[r²SCAN+rVV10] Ba3Ge2N2 [P21/m, no. 11]: electrons per atom (filled shells, N 2p) = 4.4, band centre from the Fermi level (filled shells, N 2p) = -2.33 eV
[r2SCAN] AsClCu2O4 [P21/m, no. 11]: elastic constant (C44) = 31.7 GPa, elastic constant (C55) = 31.7 GPa, elastic constant (C66) = 26.5 GPa, elastic constant (C15) = 12.7 GPa, elastic constant (C25) = 6.1 GPa, elastic constant (C35) = 16.6 GPa
[r2SCAN] Cu8In2Zn [Immm, no. 71]: field gradient Vzz (Zn) = -1.64 ×10²¹ V/m², field gradient's asymmetry (Zn) = 0.03, quadrupole coupling size (Zn) = 4.85 MHz, highest NQR line (Zn) = 1.46 MHz, field gradient Vzz (In) = 8.56 ×10²¹ V/m², field gradient's asymmetry (In) = 0.76
[r2SCAN] Ti6AuGa [Pm-3]: mean Bader charge (Ti) = 0.72 e, mean Bader charge (Au) = -2.55 e, mean Bader charge (Ga) = -1.75 e
[r²SCAN+rVV10] Nd4Bi3 [I-43d] (remark: 4f levels left out): states at Fermi level with spin-orbit coupling = 0.83 per eV per atom
[r2SCAN] CrIr5 [Cmmm, no. 65]: permittivity at 633 nm (ε1) = -11, permittivity at 633 nm (ε2) = 42
[HSE06] Sb6Sc5Y [C2/m, no. 12]: calculated band gap with spin-orbit coupling = 0.00 eV
[r²SCAN+rVV10] Cl11CsHg5 [C2/m, no. 12]: formation energy = -1.05 eV per atom